Formula	Symmetry	Functional	Result	measured
NiV2O6	P21/c	DFT-r2SCAN	net spin moment 0.00 μB per atom	-
Na2CdO2	Pna21	DFT-HSE06	mean atomic volume 14.3 A^3/atom	-
TlCaI₃	R3c, #161	DD-r2SCANH with spin-orbit coupling	computed electronic band gap 4.70 eV	-
MnRhZn₂	Fm-3m, #225	DFT-r2SCAN	D_calc 8.80 g cm⁻³; formation energy with respect to competing phases -4 meV atom⁻¹; energy of cohesion 3.28 eV atom⁻¹; density of states at the Fermi level 0.28 per eV per atom	-
Zr2AlN	P63/mmc	r2SCAN+rVV10	D_calc 5.69 g cm⁻³; formation energy with respect to competing phases 55 meV atom⁻¹; energy of cohesion 6.36 eV atom⁻¹; density of states at the Fermi level 0.37 per eV per atom	-
Na2ZnS2	Ibam	r2SCAN+rVV10	D_calc 2.84 g cm⁻³; formation energy with respect to competing phases 13 meV atom⁻¹; energy of cohesion 3.19 eV atom⁻¹	-
Eu2O2S	P-3m1	r2SCAN+rVV10	mean atomic volume 17.4 A^3/atom	-
lithium borofluoride	I4₁/a, #88	r2SCAN0	E_f -3.24 eV atom⁻¹	LiBF4 (orthorhombic): formation enthalpy -1876 kJ/mol, or -3.241 eV/atom (298.15 K)
RbCuZnS₂	I-4m2, #119	DFT-r2SCAN	E_f -0.91 eV atom⁻¹	-
Ni₄CdIn	F-43m, #216	DFT-r2SCAN	E_f 0.02 eV atom⁻¹	-
N₂S₃O₂	C2/c, #15	r2SCAN+D4	D_calc 2.12 g cm⁻³; formation energy with respect to competing phases 317 meV atom⁻¹	-
rhenium tetraboride	P6₃/mmc, #194	DFT-r2SCAN	shear modulus of elasticity 240.8 GPa; tensile modulus 579 GPa	-